{"compound": "amorphous InGaZnO₄ cooled from the melt at 3 K/ps", "system": "O atom (neighbours Ga at 1.82 Å (which has 3 O), Zn at 1.96 Å (4 O), In at 2.19 Å (5 O); 1.95 Å from the defect) at an O vacancy (charge +1; the missing O was bonded to 3 Ga; nearest metals Ga at 1.9 Å, Ga at 1.9 Å, Ga at 2.2 Å, Ga at 2.9 Å and Zn at 3.4 Å)", "method": "LAK on r2SCAN geometries", "remark": "a learned potential made the glass; this form is never the stable one in HSE06", "s-orbital spin population in the atom's PAW sphere [electrons]": 0.004, "on-site p spin magnetisation within the PAW radius [electrons]": 0.067}